single In atom on freestanding 1T-SnS2 monolayer with two S vacancies at nearest sites on opposite faces by RPBE on r²SCAN+rVV10 geometries (remark: the same calculation in r2SCAN+rVV10 missed its lab check; a lower state that displaces an atom of the sheet isn't counted) -> depth of the deepest binding site below the free-atom energy (positive if bound) 1.72 eV, most favorable site energy, adatom on the perfect sheet as reference 0.07 eV
one Nb atom on a free-standing trigonal-prismatic (1H) WSe2 monolayer missing two adjacent Se atoms from its upper face by r²SCAN+rVV10 (remark: this method missed its lab check) -> depth of the deepest binding site below the free-atom energy (positive if bound) 5.95 eV, relative energy of the deepest site (zero: Nb atom in its bulk) 0.81 eV, most favorable site energy, adatom on the perfect sheet as reference -4.25 eV
single Pb atom on freestanding GaS monolayer with one S vacancy in the top S layer by r²SCAN+rVV10 (remark: this method missed its lab check) -> depth of the deepest binding site below the free-atom energy (positive if bound) 2.46 eV, relative energy of the permeation transition state (reference: isolated atom) 0.83 eV, relative energy of the deepest site (zero: Pb atom in its bulk) 0.64 eV, energy of the penetration transition state referenced to bulk Pb 3.93 eV, most favorable site energy, adatom on the perfect sheet as reference -1.71 eV, energy change from an adatom on the pristine sheet to the transition state for crossing the sheet 1.58 eV
Cu in Fm-3m, Zr-F pair (Zr on Cu's site and F on Cu's site), 108-site supercell, 4.24 Å apart, on lattice sites 3.57 Å apart, sharing no host neighbours by r2SCAN (remark: this method missed its lab check on indium's pairs in Cu and Ag; the interaction reaches far, so further shells and periodic images may matter) -> binding energy E_b (positive values indicate an attractive interaction) -0.103 eV
one Cd atom on a free-standing 1H-WS2 sheet with an O impurity on one S site of the upper surface by RPBE on r²SCAN+rVV10 geometries (remark: the same calculation in r2SCAN+rVV10 missed its lab check) -> depth of the deepest binding site below the free-atom energy (positive if bound) -0.23 eV, relative energy of the permeation transition state (reference: isolated atom) 9.48 eV, most favorable site energy, adatom on the perfect sheet as reference 0.08 eV, energy change from an adatom on the pristine sheet to the transition state for crossing the sheet 9.33 eV
one N atom on free-standing monolayer h-BN with a four-atom hole (one N and its three neighbours) whose 6 rim atoms are replaced by O by rev-vdW-DF2 on r²SCAN+rVV10 geometries (remark: barely checked against measurements; a lower state that displaces an atom of the sheet isn't counted) -> E(host) + E(free atom) − E(host + atom) at the lowest-energy site 0.11 eV, deepest-site energy with respect to half a N2 molecule 5.01 eV, lowest-energy-site energy relative to adsorption on the pristine layer 0.41 eV
molybdenum in Im-3m, F-S pair, with F off-centre on a vacant Mo site and S on the Mo site,, 108-site supercell, pair separation 5.00 Å, lattice-site separation 4.46 Å, no common host neighbors, F coordinated by 5 Mo by RPBE on rescaled r²SCAN geometries (remark: the same calculation in r2SCAN missed its lab check on indium's pairs in Cu and Ag; may include binding to the vacancy beside F) -> binding energy E_b (positive values indicate an attractive interaction) -0.032 eV
Al in Fm-3m, Ru-O pair (Ru on Al's site and interstitial O), 108-site supercell, 3.37 Å apart, sharing 2 host neighbours, O beside 4 Al by RPBE on rescaled r²SCAN geometries (remark: not checked against measurements; may not be converged with the k-mesh) -> binding energy E_b (positive values indicate an attractive interaction) 0.033 eV
ruthenium in P6_3/mmc, pair of substitutional tungsten (replacing ruthenium) and interstitial carbon atoms, 3.60 Å pair in a 96-site cell, 2 host atoms common to both first shells, C–Ru coordination number 6 by PBEsol on rescaled r²SCAN geometries (remark: not checked against measurements) -> binding energy E_b (positive values indicate an attractive interaction) 0.040 eV
one Ca atom on free-standing monolayer 1H-WSe2 with two neighbouring Se vacancies in the upper face by RPBE on r²SCAN+rVV10 geometries (remark: the same calculation in r2SCAN+rVV10 missed its lab check) -> depth of the deepest binding site below the free-atom energy (positive if bound) 2.40 eV, relative energy of the permeation transition state (reference: isolated atom) 2.73 eV, most favorable site energy, adatom on the perfect sheet as reference -2.35 eV, energy change from an adatom on the pristine sheet to the transition state for crossing the sheet 2.79 eV